1. BaCoO2 (I-42d): r²SCAN+U maximal altermagnetic spin-splitting energy 0.07 eV, energy by which the lowest altermagnetic ordering is favored over its best non-AM competitor 4.9 meV per magnetic atom
2. Nb5N6 (P6_3/mcm): r²SCAN density ρ 7.45 g/cm3, formation energy with respect to competing phases -33 meV atom⁻¹, cohesion energy 6.82 eV/atom, density of states at the Fermi energy 0.41 per eV per atom
3. CaMgGe2 (P2_1/c): r²SCAN magnetization M 0.0 μB per atom
4. Ti5W3In2 (Pmmm): r²SCAN E_f -0.2 eV/atom
5. Be2V(PO4)2 (P-3c1): r²SCAN+U E_f -2.7 eV/atom
6. AcThFe4Ge4 (C2/m), double counting: fixed, bands: r2scan, kelvin: 600: r²SCAN+DMFT at 600 K with a fixed double counting, paramagnetic DMFT-calculated electronic gap of the paramagnet 0.0 eV, largest screened local moment along one axis from paramagnetic DMFT 0.83 Bohr magnetons, maximum instantaneous local moment along a single axis (DMFT) 1.99 Bohr magnetons
7. B2 NiAl (Pm-3m): r²SCAN density ρ 6.08 g/cm3, formation energy with respect to competing phases -58 meV atom⁻¹, cohesion energy 4.79 eV/atom, density of states at the Fermi energy 0.39 per eV per atom [experiment: density 5.9 g/cm³ (B2)]
8. BaPdSc2O6 (Pnma): r²SCAN calculated band-gap energy 1.5 eV
9. Ba3MgMn6Cu2As6Te2 (P3m1): r²SCAN calculated band-gap energy 0.2 eV
10. nickel(II) selenide (P4/nmm): r²SCAN+rVV10 E_f -0.3 eV/atom [experiment: NiSe (phase not stated): formation enthalpy -14.1 kcal/mol (298 K)]
11. CrSn2O6 (Pbcn): r²SCAN+U+rVV10 density ρ 6.50 g/cm3, formation energy with respect to competing phases 63 meV atom⁻¹
12. Zr2TiO6 (C2/c): r²SCAN E_f -3.5 eV/atom